Compound	Symmetry	Functional	Bulk modulus [GPa]	Shear modulus [GPa]	Young's modulus [GPa]
Ca₃Mo₂O₇	Cmc2₁, orthorhombic	r2SCAN	157	67	177
SrV₂O₅	Pmmn, orthorhombic	r2SCAN	71	46	113